Ba3AuGa (space group Fmmm), 197Au Mössbauer spectrum by r²SCAN → QS(Au) -1.78 mm/s, V_zz(Au) -15.1 ×10²¹ V/m², quadrupole asymmetry parameter for gold 0.84
praseodymium gallium oxide (Pr4Ga2O9) (space group P21/c), O_i, at the allowed chemical potentials that minimize its formation energy by r2SCAN with HSE06 band edges → formation energy at the VBM for charge state +2 -0.20 eV, formation energy at the VBM for charge state +1 0.54 eV
niobium molybdenum boride (NbMoB3) (space group Cmcm) by r²SCAN → lowest of the three principal unscreened plasma energies 3.63 eV, energy of the lowest plasmon mode 23.72 eV
1T-VS2 by r2SCAN+SOC → orbital moment of S for c-axis magnetisation 0.002 μ_B, orbital moment μ_L of S for spins parallel to the a axis 0.002 μ_B
Co2Ni9Zn intermetallic (space group P4/mmm) by r2SCAN+SOC → anisotropy constant K 0.64 MJ/m³, E_MAE 0.047 meV per magnetic atom, magnetic anisotropy field H_K 1.8 T, dimensionless magnetic hardness (κ) 1.01, upper limit of the energy product 158 kJ/m³
indium selenide (In2Se3) (space group Cc) by r2SCAN+rVV10 and r2SCAN → polaron effective mass m_p* (holes) 0.65 m₀
Cu4Au intermetallic (space group C2/m) by r²SCAN → V_zz(Au) -9.06 ×10²¹ V/m², quadrupole asymmetry parameter for gold 0.25, Au NQCC (absolute value) 120 MHz, frequency of the uppermost Au NQR line 60.6 MHz
Ba5IrAu2 intermetallic (space group C2/c), 193Ir Mössbauer spectroscopy by r²SCAN → QS(Ir) 0.86 mm/s, V_zz(Ir) 5.45 ×10²¹ V/m², quadrupole asymmetry parameter for iridium 0.40
calcium silver phosphide (CaAgP) (space group P-62m) by r²SCAN → quadrupole asymmetry parameter for silver 0.11
thorium copper phosphide (ThCu2P2) (space group P-3m1) by GW (G0W0@HSE06) → calculated band gap 0.34 eV
cobalt telluride (CoTe) (space group P63/mmc) by r²SCAN (remark: With all its spins parallel, the crystal lies 9.5 meV per spin above this order in r2SCAN, which is far less than in the model. So its spins don't follow the model, and none of these values can be relied on) → asymptotic Curie temperature 146 K
NaPr(SeO4)2 (space group P-1), at 300 K by r²SCAN → phonon frequency below which 90% of the heat is carried for a grain size of 100 nm 379 cm-1
C7H10I2N2OSe (space group P-1) by r2SCAN+rVV10 shifted to the HSE06 gap → Abbe value 8.1
orthorhombic perovskite YScO3 (110) on top of rhombohedral Sb2TeSe2 (0001) by r2SCAN+rVV10 → interfacial dipole shift -0.35 eV
chromium zirconium selenide (Cr2ZrSe4) (space group C2/m) by r2SCAN+SOC → μ_orb of Zr (spins ∥ [1 0 −0.38]) -0.021 μ_B, m_orb(Zr) for M ∥ b -0.014 μ_B
KTP-type KGeO(PO4), Sb_Ge, Wyck. 4a, frac. coords. 0.13 0.5 0.56 by DD-RSH-CAM → transition level ε(+/-) measured from the VBM 5.85 eV, transition level ε(+/-) measured down from the CBM 2.40 eV
Ti2AuIn intermetallic (space group P4/mmm) by r²SCAN → V_zz(Au) -27.6 ×10²¹ V/m², quadrupole asymmetry parameter for gold 0.00
LaAuSi2 (space group Cmcm), 197Au Mössbauer spectrum by r²SCAN → QS(Au) -1.11 mm/s, V_zz(Au) -10.1 ×10²¹ V/m², quadrupole asymmetry parameter for gold 0.45
La8Co2Ag3 intermetallic (space group C2/m) by r²SCAN → V_zz(Co) 9.11 ×10²¹ V/m², quadrupole asymmetry parameter for cobalt 0.30, Co NQCC (absolute value) 92.5 MHz, frequency of the uppermost Co NQR line 19.6 MHz
bilayer with In2Se3-tet on top of SnSb2Te4 by r2SCAN+rVV10 → dipole-induced potential step at the interface 0.01 eV
zinc indium gallium oxide (Zn3InGaO6) (space group R3m), Fe_Zn, Wyck. 3a, frac. coords. 0 0 0.12 by r2SCAN with HSE06 band edges (remark: further charges may be stable) → transition level ε(2+/+) measured from the VBM 0.38 eV
LaMg3Ir intermetallic (space group P21/m), 193Ir Mössbauer spectroscopy by r²SCAN → QS(Ir) 5.41 mm/s, V_zz(Ir) 32.6 ×10²¹ V/m², quadrupole asymmetry parameter for iridium 0.69
barium ruthenium vanadium oxide (BaRuV2O8) (space group P-3) by r2SCAN shifted to the HSE06 gap → RI at 589 nm 1.74, direct absorption coefficient at 589 nm 17 per μm
tantalum oxide (TaO2) (space group I41/a), hole-type charge carriers by r2SCAN+SOC (remark: The undoped crystal's own electrons and holes change the coefficient by 10 μV/K or more up to 10¹⁹ per cm³ at 600 K and up to 10²⁰ at 900 K, and the second set's often at heavier doping and lower temperature too. Those values, of which some even have their sign reversed, hang on the gap, and on giving electrons and holes the same relaxation time. r2SCAN usually makes a gap too narrow. HSE06 gives these bands a gap of 1.32 eV; The holes are so heavy that they may hop rather than move in bands, which the calculation assumes) → highest power factor normalised by the relaxation time at 300 K 8.1 ×10¹⁰ W/(m K² s), highest power factor normalised by the relaxation time at 600 K 18 ×10¹⁰ W/(m K² s), highest power factor normalised by the relaxation time at 900 K 22 ×10¹⁰ W/(m K² s)